Simulation summary

Zr4C3N (R-3m) | r²SCAN | Vzz(N): -0.90 ×10²¹ V/m² | EFG asymmetry parameter η at the N site: 0.00 | size of the N NMR quadrupolar coupling CQ: 0.443 MHz | highest nuclear quadrupole resonance frequency of nitrogen: 0.332 MHz
Zn5Cu2La5 (C2/m) | r²SCAN | Vzz(Cu): 6.14 ×10²¹ V/m² | EFG asymmetry parameter η at the Cu site: 0.13 | size of the Cu NMR quadrupolar coupling CQ: 32.7 MHz | highest nuclear quadrupole resonance frequency of copper: 16.4 MHz